| Crystal | Symmetry | System | Theory | Remark | Result |
|---|---|---|---|---|---|
| zinc-blende InAs | F-43m | Bi on In's site | r2SCAN+rVV10 with HSE06 band edges | further charges may be stable | unpaired electron number in the q = +2 state 0.00; unpaired electron number in the q = +1 state 1 |
| BeHg2Te3 | Cmc21 | substitutional F impurity at the Te site, site 8b at 0.15 0.19 0.39 | r2SCAN+rVV10 with HSE06 band edges | - | (-/+) defect level above the top of the valence band 0.52 eV; (-/+) defect level below the bottom of the conduction band 0.70 eV |
| Al3GaN4 | Pm | N vacancy, site 1a at 0.88 0 0.34, in the growth that favours it most | r2SCAN with HSE06 band edges | further charges may be stable | defect formation energy at the valence band maximum (q = +3) -0.97 eV; defect formation energy at the valence band maximum (q = +2) -0.31 eV; defect formation energy at the valence band maximum (q = +1) 0.51 eV; defect formation energy at the valence band maximum (q = 0) 4.41 eV; defect formation energy at the valence band maximum (q = -1) 8.88 eV; defect formation energy at the valence band maximum (q = -2) 13.98 eV |
| Al2MgTe4 | I-4 | (001) face, terminated by a half layer of Al over 2 Te | r2SCAN+rVV10 | - | γ_avg 0.67 J m-2; mean surface stress (f_xx + f_yy)/2 (tension positive) 0.1 N/m |